DFT results

The hafnium-copper pair (Hf(Si)–Cuᵢ) in low quartz (SiO₂) (q = +2, S = 1/2, approximately C1 symmetry) was studied in hybrid DFT (HSE06), where its summed spin population Σρ(Cu) equals 0.78 electrons, its summed spin population Σρ(Hf) equals 0.00 electrons, its summed spin population Σρ(O) equals 0.22 electrons and its summed spin population Σρ(Si) equals 0.00 electrons.

Within PBEsol on HSE06 geometries, the copper-nitrogen pair (Cu(Zn)–N(O)) in ZnO (S = 1/2 center, net charge -1, symmetry ~C3v) is found to have a summed spin population Σρ(Cu) of 0.52 electrons, a summed spin population Σρ(N) of 0.26 electrons, a summed spin population Σρ(O) of 0.16 electrons and a summed spin population Σρ(Zn) of 0.06 electrons.